NbRe4 [I4/mmm]; PBEsol+DMFT; highest long-lived on-site d-electron moment in the paramagnetic (PM) phase 0.047 Bohr magnetons; maximum equal-time d-shell moment 1.684 Bohr magnetons; effective mass enhancement 1.010
tetragonal FeBi2 [I4/mcm]; PBEsol+DMFT; highest long-lived on-site d-electron moment in the paramagnetic (PM) phase 2.104 Bohr magnetons; maximum equal-time d-shell moment 2.458 Bohr magnetons
tetragonal Pt2RhCu3 [P4/mmm]; PBEsol+DMFT; highest long-lived on-site d-electron moment in the paramagnetic (PM) phase 0.314 Bohr magnetons; maximum equal-time d-shell moment 1.214 Bohr magnetons; effective mass enhancement 1.179
tetragonal Pt5Rh [P4/mmm]; PBEsol+DMFT; highest long-lived on-site d-electron moment in the paramagnetic (PM) phase 0.251 Bohr magnetons; maximum equal-time d-shell moment 1.296 Bohr magnetons; effective mass enhancement 1.071